{"compound": "ordered AlP0.8As0.2", "space_group": "Cm", "method": "PBEsol", "hole effective mass (harmonic mean over directions) [mₑ]": 0.361}
{"compound": "CdKCO3F", "space_group": "P-6m2", "method": "GLLB-SC", "remark": "doubtful", "hole effective mass (harmonic mean over directions) [mₑ]": 5.322}
{"compound": "W3MoS7Se", "space_group": "P3m1", "system": "-1.5% uniaxial strain along [1-100]", "method": "GFN1-xTB (tight binding)", "hole effective mass (harmonic mean over directions) [mₑ]": 0.786, "strain energy [meV atom⁻¹]": 2.284, "uniaxial stress (+ tensile, − compressive) [GPa]": -2.849}
{"compound": "GaAlO3", "space_group": "Cm", "system": "+1.5% biaxial strain in the (100) plane, other dimensions held", "method": "PBEsol", "hole effective mass (harmonic mean over directions) [mₑ]": 3.760, "strain energy [meV atom⁻¹]": 5.432, "mean in-plane stress (negative in compression) [GPa]": 6.060}
{"compound": "ZrSi3C4", "space_group": "R3m", "method": "PBEsol", "hole effective mass (harmonic mean over directions) [mₑ]": 0.698}
{"compound": "ordered MgIn0.5Ga1.5O4", "space_group": "R-3m", "system": "+1.6% biaxial strain in the (0001) plane", "method": "r2SCAN", "remark": "doubtful", "hole effective mass (harmonic mean over directions) [mₑ]": 1.600}
{"compound": "magnesium tin zinc oxide (Mg4SnZnO6)", "space_group": "P2/m", "system": "at 2 GPa", "method": "PBEsol+D3(BJ)", "hole effective mass (harmonic mean over directions) [mₑ]": 1.681}
{"compound": "boron nitride", "space_group": "P-6m2", "system": "-3% biaxial strain in the (0001) plane", "method": "GLLB-SC", "remark": "doubtful", "hole effective mass (harmonic mean over directions) [mₑ]": 1.101}
{"compound": "Ga7P4As3", "space_group": "R3", "method": "revPBE", "hole effective mass (harmonic mean over directions) [mₑ]": 0.172}
{"compound": "ordered Mg0.5Cd0.5S0.5Se0.5", "space_group": "R3m", "method": "PBEsol", "hole effective mass (harmonic mean over directions) [mₑ]": 0.394}
{"compound": "ordered Sn0.25Ge0.25Si0.5O2", "space_group": "Immm", "method": "PBEsol", "hole effective mass (harmonic mean over directions) [mₑ]": 1.300}
{"compound": "LT-PtTiGe", "system": "+1.6% biaxial strain in the (001) plane", "method": "PBEsol", "hole effective mass (harmonic mean over directions) [mₑ]": 0.636, "strain energy [meV atom⁻¹]": 5.013, "mean in-plane stress (negative in compression) [GPa]": 3.001}
{"compound": "scandium copper selenide (ScCu3Se3)", "space_group": "R-3", "system": "at 15 GPa", "method": "mBJ", "hole effective mass (harmonic mean over directions) [mₑ]": 0.378}
{"compound": "LiSbCr4O8", "space_group": "Imm2", "method": "PBE", "remark": "doubtful", "hole effective mass (harmonic mean over directions) [mₑ]": 1.537}
{"compound": "RbAu2Br3", "space_group": "Cmcm", "method": "LDA", "remark": "doubtful", "hole effective mass (harmonic mean over directions) [mₑ]": 0.916}
{"compound": "BiGaS3", "space_group": "R3c", "system": "at 0.5 GPa", "method": "PBEsol", "hole effective mass (harmonic mean over directions) [mₑ]": 0.491, "C11 [GPa]": 101.3, "C12 [GPa]": 77.34, "C13 [GPa]": 34.18, "C33 [GPa]": 70.05}
{"compound": "La2ScAl3O9", "space_group": "P-3m1", "system": "on the lattice of La2YAl3O9", "method": "PBE", "hole effective mass (harmonic mean over directions) [mₑ]": 0.829}
{"compound": "BaGaAlTe4", "space_group": "I222", "method": "LDA", "hole effective mass (harmonic mean over directions) [mₑ]": 0.288}
{"compound": "tetragonal lead titanium oxide", "method": "PBE", "remark": "doubtful: it relaxed to a cell whose proportions differ from the given one's by over 8%", "hole effective mass (harmonic mean over directions) [mₑ]": 0.561}
{"compound": "lead bismuth tantalum oxide (Pb2BiTaO6)", "space_group": "Amm2", "system": "+1.12% shear strain between [001] and [100]", "method": "rSCAN", "hole effective mass (harmonic mean over directions) [mₑ]": 0.638, "strain energy [meV atom⁻¹]": -0.063, "shear stress τ [GPa]": -0.088}
{"compound": "GaPSe4", "space_group": "I-4", "method": "RPBE", "remark": "doubtful", "hole effective mass (harmonic mean over directions) [mₑ]": 1.029}
{"compound": "rubidium fluoroborate", "space_group": "P4/mbm", "method": "LDA", "remark": "doubtful: it relaxed to a cell whose proportions differ from the given one's by over 8%", "hole effective mass (harmonic mean over directions) [mₑ]": 5.277}
{"compound": "perovskite magnesium metagermanate", "system": "-1.5% uniaxial strain along [001]", "method": "mBJ", "hole effective mass (harmonic mean over directions) [mₑ]": 1.605}
{"compound": "ordered Ge0.75Si0.25O2", "space_group": "P2/m", "method": "LDA", "hole effective mass (harmonic mean over directions) [mₑ]": 1.251}